DFT results

We ran DD-RSH-CAM on a Nb(Al) center in AlAs and found that its distance from the Nb atom to its nearest neighbour, As (charge +2) is 2.48 Å, its displacement of the Nb atom from the lattice site (charge +2) is 0.10 Å, its distance from the Nb atom to its nearest neighbour, As (charge +1) is 2.51 Å, its displacement of the Nb atom from the lattice site (charge +1) is 0.10 Å, its distance from the Nb atom to its nearest neighbour, As (charge 0) is 2.54 Å and its displacement of the Nb atom from the lattice site (charge 0) is 0.06 Å.